DFT results

Q: What does r2SCAN+rVV10 give for La8Bi4AsTe3 in R-3m?
A: The reflectance (450 nm) is 36 %, the reflectance (550 nm) is 34 %, the reflectance (633 nm) is 33 % and the reflectance (650 nm) is 32 %.

Task: estimate the DFT-r2SCAN result for ZrTiIr2As2 in Pm, No. 6.
Answer: mean Bader charge (Zr) 1.73 e, mean Bader charge (Ti) 1.54 e, mean Bader charge (Ir) -1.27 e and mean Bader charge (As) -0.37 e

Task: estimate the r2SCAN+rVV10 result for Ra2OIF in C2/m, No. 12.
Answer: mean Bader basin volume (Ra) 31.6 Å³, mean Bader basin volume (O) 20.5 Å³, mean Bader basin volume (I) 54.2 Å³ and mean Bader basin volume (F) 15.8 Å³

Q: What does r2SCAN+U give for TiGeMoO6 in P-31c?
A: The electron mass (in the ab plane) is 4.6 m_e and the electron mass (along c) is 2.2 m_e.

Q: What does r2SCAN+rVV10 shifted to the HSE06 gap give for C2H2Cl2N2PbS2 in P212121?
A: The refractive index at long wavelengths is 2.10, the electronic permittivity is 4.39, the refractive index at 589 nm is 2.19, the birefringence at long wavelengths is 0.205, the birefringence at 589 nm is 0.252 and the Abbe number is 16.

Task: estimate the DFT-r2SCAN result for AgSe2 in Pnnm, No. 58.
Answer: reflectance (450 nm) 22 %, reflectance (550 nm) 18 %, reflectance (633 nm) 17 % and reflectance (650 nm) 19 %

Task: estimate the r2SCAN+U+rVV10 result for C6H18Mn2O16 in P-1, No. 2.
Answer: mean Bader charge (Mn) 1.61 e, mean Bader charge (H) 0.58 e, mean Bader charge (C) 1.16 e and mean Bader charge (O) -1.28 e

Task: estimate the DFT-r2SCAN result for Cu2Hg2SF6 in Fd-3m.
Answer: colour CIELAB (L*) 33, colour CIELAB (a*) 5, colour CIELAB (b*) -6 and colour CIELAB (C*) 8

Q: What does DFT-r2SCAN give for Sc3Pd2Ag4 in C2/c, No. 15?
A: The resistivity times mean free path along worst axis is 30.2 ×10⁻¹⁶ Ω m².

Q: What does DFT-r2SCAN give for LaAuSn2 in Immm, No. 71?
A: The mean Bader charge (La) is 1.49 e, the mean Bader charge (Au) is -1.16 e and the mean Bader charge (Sn) is -0.17 e.

Q: What does r2SCAN shifted to the HSE06 gap give for YIn2IO8 in Cmmm, No. 65?
A: The refractive index at 589 nm (along a) is 2.06, the refractive index at 589 nm (along b) is 2.03 and the refractive index at 589 nm (along c) is 2.07.

Task: estimate the DFT-HSE06 result for C24H40O6 in P-1.
Answer: calculated least direct gap 5.89 eV and calculated band gap with spin-orbit coupling 5.79 eV

Task: estimate the r2SCAN+rVV10 result for Cs2TlHCl6 in I4mm.
Answer: volume 28.9 Å³/atom

Task: estimate the DFT-r2SCAN result for NbPt3Zn2 in P4/mmm, No. 123.
Answer: volume 14.8 Å³/atom

Task: estimate the DFT-r2SCAN result for TiNbB3 in Cmcm.
Answer: resistivity times mean free path along worst axis 25.0 ×10⁻¹⁶ Ω m²

Q: What does DFT-r2SCAN give for RbAsClF3 in P-1, No. 2?
A: The r2SCAN gap without the coupling is 5.00 eV.